Simulation summary

pristine Cu(100), reaction Ru(tmm)(CO)3 → Ru(tmm)(CO)2* + CO* (Ru(tmm)(CO)3 = tricarbonyl(trimethylenemethane)ruthenium) at a full inhibitor layer of aniline (bound by aniline → C6H6N* + ½ H2; 3.9 per nm²), less one molecule per cell,, 1.01 nm² cell, gas at 10 Pa | transition-state theory on optB88-vdW//r2SCAN+rVV10 (remark: not checked against measurements; from a constrained structure, not a true saddle; the inhibitors move aside, over an unknown barrier; the top may be a constrained point on the way into the layer; with estimated vibrations) | log10(k/s⁻¹) from the adsorbed state at 250 °C 6.0 | log10 of the back-reaction rate constant in s⁻¹ at 250 °C 11.5 | log10 of the one-way (forward) rate per site in s⁻¹ at 250 °C, with no reverse reaction -0.5
clean TiN(100), MoCl5 adsorbed on a full inhibitor layer of diethyl sulfide (bound by Et2S → C2H5S* + C2H5*; 2.2 per nm²), 1.78 nm² cell | transition-state theory on rev-vdW-DF2//r2SCAN+rVV10 (remark: not checked against measurements; with estimated vibrations) | k_B T² d ln k_des/dT for molecular desorption at 400 °C 2.85 eV | lg(k_des/s⁻¹), molecular desorption, T = 250 °C -8.3 | lg(k_des/s⁻¹), molecular desorption, T = 400 °C -2.1 | lg(k_des/s⁻¹), molecular desorption, T = 550 °C 1.8
pristine W(110), reaction HfI4 → HfI3* + I* at a full inhibitor layer of aniline (bound by aniline → C6H6N* + ½ H2; 2.7 per nm²), less one molecule per cell,, 1.48 nm² cell | rev-vdW-DF2//r2SCAN+rVV10 (remark: not checked against measurements; other bonds change too) | E(adsorbed products) − E(separated reactants) -3.05 eV
a-HfO2 slab with 6.7 surface OH per nm², reaction OctPO3H2* → OctPO3H2 at a full inhibitor layer of octylphosphonic acid (bound by OctPO3H2 + OH* → PC8H17O3* + H* + H2O; 5.0 per nm²), 1.19 nm² cell | transition-state theory on rev-vdW-DF2//r2SCAN+rVV10 (remark: r2SCAN+rVV10 missed its lab check on layers' densities and losses; from a constrained structure, not a true saddle; one patch of a glass that a learned potential made; with estimated vibrations) | Arrhenius activation energy for the forward reaction (250 °C) 0.34 eV | lg(k_forward/s⁻¹) at 250 °C 10.2
pristine Ru(0001), reaction Ru(EtCp)2 → C14H17Ru* + H* (by C-H scission; Ru(EtCp)2 = bis(ethylcyclopentadienyl)ruthenium) at a full inhibitor layer of chlorotrimethylsilane (bound by SiMe3Cl → SiC3H8Cl* + ½ H2; 2.5 per nm²), less one molecule per cell,, 1.57 nm² cell | r2SCAN+rVV10 (remark: the inhibitors move aside, over an unknown barrier) | Bader charge of the reacting Ru atom at the transition state 0.08 e | Bader charge of the reacting C atom at the transition state -0.23 e | Bader charge of the reacting H atom at the transition state 0.01 e
a-SiO2 slab with 4.1 surface OH per nm², reaction O-H* + MoO2Cl2 → O-MoO2Cl* + HCl at a full inhibitor layer of (dimethylamino)dimethyl(octyl)silane (bound by SiMe2(nOct)(NMe2) + H* → SiC10H23* + C2H7N; 2.8 per nm²), 1.45 nm² cell, gas at 10 Pa | transition-state theory on ωB97M-V//r2SCAN+rVV10 (remark: not checked against measurements; an unconfirmed saddle; one patch of a glass that a learned potential made; the slab has a lower form; with estimated vibrations) | Arrhenius activation energy of the surface reaction starting from the adsorbed state at 400 °C 2.08 eV | log10(k/s⁻¹) from the adsorbed state at 400 °C -3.2 | log10 of the back-reaction rate constant in s⁻¹ at 400 °C 8.7 | log10 of the reaction probability per surface collision at 400 °C -15.3